A Hf atom (in Cl3Hf; bonded to 3 Cl, and to 2 N and Ga of the surface) of the adsorbed product of the step HfCl4 → HfCl3* + Cl* on bare GaN(10-10) (coverage 1.01 per nm²) was studied in r2SCAN ΔSCF on r2SCAN+rVV10 geometries (remark: not checked against measurements; the product may have lower forms; less sure for a transition metal in a compound), where its initial-state part of the Hf 4f7/2 shift (relative to Hf bonded to 4 Cl in gaseous HfCl4) equals -0.43 eV.
A Hf atom (in C6H20Hf2N3O3; bonded to 3 O, and to 2 O of the surface) of the adsorbed product of the step Hf-O-H* + Hf(NMe2)4 → Hf-O-Hf(NMe2)3* + HNMe2 (earlier: HfCl4 binds at O-H and loses Cl as HCl, then H2O replaces the grafted group's Cl with OH, releasing HCl (three times)) on low-cristobalite SiO2 (101) facet terminated by single silanols at 4.9/nm² (coverage 0.61 per nm²) was studied in r2SCAN ΔSCF on r2SCAN+rVV10 geometries (remark: not checked against measurements; the product may have lower forms; less sure for a transition metal in a compound), where its initial-state part of the Hf 4f7/2 shift (relative to Hf bonded to 4 N in gaseous Hf(NMe2)4) equals 2.27 eV.
Within r2SCAN ΔSCF on r2SCAN+rVV10 geometries, a Hf atom (in C6H18HfN3; bonded to 3 N, and to 2 As of the surface) of the adsorbed product of the step Hf(NMe2)4 → Hf(NMe2)3* + NMe2* on bare GaAs(110) (coverage 0.74 per nm²) (remark: not checked against measurements; the product may have lower forms; less sure for a transition metal in a compound) is found to have an initial-state part of the Hf 4f7/2 shift (relative to Hf bonded to 4 N in gaseous Hf(NMe2)4) of 2.45 eV.
A Hf atom (in Cl3Hf; bonded to 3 Cl, and to 2 Ge of the surface) of the adsorbed product of the step HfCl4 → HfCl3* + Cl* on bare Ge(100), with buckled dimers (p(2×2)) (coverage 0.78 per nm²) was studied in r2SCAN ΔSCF on r2SCAN+rVV10 geometries (remark: not checked against measurements; the product may have lower forms; less sure for a transition metal in a compound), where its initial-state part of the Hf 4f7/2 shift (relative to Hf bonded to 4 Cl in gaseous HfCl4) equals -0.23 eV.
A Hf atom (in Cl3Hf; bonded to 3 Cl, and to 2 O of the surface) of the adsorbed product of the step O-H* + HfCl4 → O-HfCl3* + HCl on Si(100)-(2×1) with every dimer capped by one OH and one H, the OH groups aligned on one side of the row (coverage 0.85 per nm²) was studied in r2SCAN ΔSCF on r2SCAN+rVV10 geometries (remark: not checked against measurements; the product may have lower forms; less sure for a transition metal in a compound), where its initial-state part of the Hf 4f7/2 shift (relative to Hf bonded to 4 Cl in gaseous HfCl4) equals -1.27 eV.